At the r²SCAN+U level, monoclinic copper titanate (space group C2/m) shows a D_calc of 4.53 g/cm^3 and an energy above the lowest-energy combination of other phases of 71 meV per atom.

According to DFT (PBEsol), tetragonal Mg2Rh2B (space group I4/mmm) has a D_calc of 6.37 g/cm^3 and a density of states at the Fermi level of 0.17 per eV per atom.

According to r²SCAN+rVV10, orthorhombic Y4InTe3 (space group Cmmm) has a D_calc of 6.01 g/cm^3, an energy above the lowest-energy combination of other phases of 19 meV per atom, a cohesive energy per atom of 4.77 eV atom⁻¹ and a density of states at the Fermi level of 0.39 per eV per atom.

According to DFT (r2SCAN), hexagonal Ta2AsTe (space group P-6m2) has a D_calc of 12.13 g/cm^3, an energy above the lowest-energy combination of other phases of 285 meV per atom, a cohesive energy per atom of 5.49 eV atom⁻¹ and a density of states at the Fermi level of 0.57 per eV per atom.

According to DFT (r2SCAN), trigonal SrAl2C2 (space group P-3m1) has a D_calc of 3.89 g/cm^3, an energy above the lowest-energy combination of other phases of -4 meV per atom and a cohesive energy per atom of 5.07 eV atom⁻¹.

According to r²SCAN+rVV10, tetragonal AgGaSiTe4 (space group I-4) has a D_calc of 5.48 g/cm^3, an energy above the lowest-energy combination of other phases of 11 meV per atom and a cohesive energy per atom of 3.21 eV atom⁻¹.

At the DFT (r2SCAN) level, tetragonal CsSr2LaNi8P8 (space group P4/nmm) shows a D_calc of 5.50 g/cm^3, an energy above the lowest-energy combination of other phases of 37 meV per atom, a cohesive energy per atom of 4.45 eV atom⁻¹ and a density of states at the Fermi level of 0.58 per eV per atom.

At the r²SCAN+rVV10 level, orthorhombic NaC4 (space group Immm) shows a D_calc of 1.53 g/cm^3, an energy above the lowest-energy combination of other phases of 32 meV per atom, a cohesive energy per atom of 6.36 eV atom⁻¹ and a density of states at the Fermi level of 0.19 per eV per atom.

According to DFT (r2SCAN), rhombohedral Cs4MgBi2 (space group R-3m) has a D_calc of 3.88 g/cm^3, an energy above the lowest-energy combination of other phases of 38 meV per atom and a cohesive energy per atom of 1.80 eV atom⁻¹.

At the r²SCAN+U+rVV10 level, rhombohedral Cu(CO)(BF4) (space group R3m) shows a D_calc of 2.33 g/cm^3 and an energy above the lowest-energy combination of other phases of 90 meV per atom.

At the r²SCAN+rVV10 level, triclinic V3SbO10 (space group P1) shows a D_calc of 4.93 g/cm^3 and a cohesive energy per atom of 5.53 eV atom⁻¹.

According to DFT (r2SCAN), orthorhombic LuMgHf2N4 (space group Imma) has a D_calc of 10.78 g/cm^3, an energy above the lowest-energy combination of other phases of 21 meV per atom, a cohesive energy per atom of 6.58 eV atom⁻¹ and a density of states at the Fermi level of 0.14 per eV per atom.

At the DFT (r2SCAN) level, trigonal MgZn4S5 (space group P3m1) shows a D_calc of 3.67 g/cm^3, an energy above the lowest-energy combination of other phases of 18 meV per atom and a cohesive energy per atom of 3.34 eV atom⁻¹.

At the r²SCAN+rVV10 level, tetragonal AgInSiSe4 (space group I-4) shows a D_calc of 5.27 g/cm^3, an energy above the lowest-energy combination of other phases of 24 meV per atom and a cohesive energy per atom of 3.56 eV atom⁻¹.

At the DFT (r2SCAN) level, Zr3Ta2O11 (space group C2) shows a D_calc of 5.95 g/cm^3, an energy above the lowest-energy combination of other phases of 32 meV per atom and a cohesive energy per atom of 7.44 eV atom⁻¹.

According to DFT (r2SCAN), orthorhombic nickel monosilicide (space group Pmmn) has a D_calc of 6.37 g/cm^3, a cohesive energy per atom of 5.07 eV atom⁻¹ and a density of states at the Fermi level of 0.252 per eV per atom. When NiSi (B31 (MnP type), Pnma) is measured, the density is 5.86 g/cm³.

According to r²SCAN+rVV10, SnGe2Se3 (space group P3m1) has a D_calc of 5.71 g/cm^3, an energy above the lowest-energy combination of other phases of 62 meV per atom and a cohesive energy per atom of 3.54 eV atom⁻¹.

According to r²SCAN+rVV10, Li2PbSnBi5Sb (space group R3m) has a D_calc of 8.12 g/cm^3, an energy above the lowest-energy combination of other phases of 43 meV per atom, a cohesive energy per atom of 2.69 eV atom⁻¹ and a density of states at the Fermi level of 0.066 per eV per atom.

According to DFT (r2SCAN), Li2NiSnO4 (space group P2/m) has a D_calc of 5.45 g/cm^3, an energy above the lowest-energy combination of other phases of 21 meV per atom and a cohesive energy per atom of 4.60 eV atom⁻¹.

According to DFT (r2SCAN), tetragonal Mo2B (space group I4/mcm) has a D_calc of 9.24 g/cm^3, an energy above the lowest-energy combination of other phases of 24 meV per atom, a cohesive energy per atom of 6.14 eV atom⁻¹ and a density of states at the Fermi level of 0.66 per eV per atom. In experiments on Mo2B (I4/mcm), the density is 9.2 g/cm³ (tetragonal, 298 K).

At the DFT (r2SCAN) level, tetragonal CaHfV2O8 (space group I-4) shows a D_calc of 5.59 g/cm^3, an energy above the lowest-energy combination of other phases of 20 meV per atom and a cohesive energy per atom of 6.43 eV atom⁻¹.

According to r²SCAN+rVV10, rhombohedral Bi2SbTe (space group R-3m) has a D_calc of 8.57 g/cm^3, an energy above the lowest-energy combination of other phases of 84 meV per atom, a cohesive energy per atom of 2.64 eV atom⁻¹ and a density of states at the Fermi level of 0.73 per eV per atom.

According to DFT (r2SCAN), SiB2O5 (space group C2) has a D_calc of 2.78 g/cm^3, an energy above the lowest-energy combination of other phases of 74 meV per atom and a cohesive energy per atom of 6.56 eV atom⁻¹.

At the DFT (r2SCAN) level, monoclinic K6NaCaSc(CN2)6 (space group P2/m) shows a D_calc of 2.33 g/cm^3, an energy above the lowest-energy combination of other phases of -5 meV per atom and a cohesive energy per atom of 5.03 eV atom⁻¹.

At the DFT (r2SCAN) level, cubic Sr3NdO4 (space group Pm-3m) shows a D_calc of 5.87 g/cm^3, an energy above the lowest-energy combination of other phases of 66 meV per atom and a density of states at the Fermi level of 0.20 per eV per atom.

At the r²SCAN+rVV10 level, orthorhombic CdZnSb2 (space group Pca21) shows a D_calc of 6.63 g/cm^3, an energy above the lowest-energy combination of other phases of 2 meV per atom and a cohesive energy per atom of 2.20 eV atom⁻¹.

At the DFT (r2SCAN) level, tetragonal Mg2ZnF6 (space group P42/mnm) shows a D_calc of 3.80 g/cm^3, an energy above the lowest-energy combination of other phases of 1 meV per atom and a cohesive energy per atom of 4.55 eV atom⁻¹.

At the DFT (r2SCAN) level, trigonal Ir2Sn3 (space group P-3m1) shows a D_calc of 12.36 g/cm^3, an energy above the lowest-energy combination of other phases of 147 meV per atom, a cohesive energy per atom of 4.94 eV atom⁻¹ and a density of states at the Fermi level of 0.30 per eV per atom.

According to DFT (r2SCAN), monoclinic Pt5P5HS5Cl2 (space group Cc) has a D_calc of 6.08 g/cm^3, an energy above the lowest-energy combination of other phases of 7 meV per atom and a cohesive energy per atom of 4.26 eV atom⁻¹.

According to DFT (r2SCAN), PbBO3 (space group R-3c) has a D_calc of 6.89 g/cm^3, an energy above the lowest-energy combination of other phases of 101 meV per atom, a cohesive energy per atom of 5.28 eV atom⁻¹ and a density of states at the Fermi level of 0.49 per eV per atom.

At the DFT (r2SCAN) level, LiRu4RhPd2 (space group P-3m1) shows a D_calc of 10.98 g/cm^3, an energy above the lowest-energy combination of other phases of 46 meV per atom, a cohesive energy per atom of 5.14 eV atom⁻¹ and a density of states at the Fermi level of 0.88 per eV per atom.

At the DFT (r2SCAN) level, rhombohedral SiAs3 (space group R-3m) shows a D_calc of 4.02 g/cm^3, an energy above the lowest-energy combination of other phases of 36 meV per atom and a cohesive energy per atom of 3.37 eV atom⁻¹.